Computed values

calcium and germanium co-doped GaN, hexagonal BN-like polymorph with planarity enforced, 4.17% and 4.17% of cation sites respectively, 0 GPa, Ga44Ca2Ge2N48 quasirandom supercell, single configuration; r2SCAN+rVV10; ECN of Ga: 3.6; mean bond length at Ga sites: 1.947 Å; ECN of Ca: 4.6; mean bond length at Ca sites: 2.238 Å; ECN of Ge: 4.3; mean bond length at Ge sites: 1.939 Å
tetragonal (P42/nmc) Hf0.75Zr0.25O2 with Ga on 12.5% of the cation sites and compensating vacancies on 3.12% of the O sites, stress-free, one quasi-random Hf21Zr7Ga4O62 cell; r2SCAN+rVV10 (remark: the tetragonal cell is distorted, and is tetragonal only on average); ECN of Ga: 4.4; mean bond length at Ga sites: 1.912 Å; ECN of Hf: 6.6; mean bond length at Hf sites: 2.129 Å; ECN of Zr: 6.7; mean bond length at Zr sites: 2.144 Å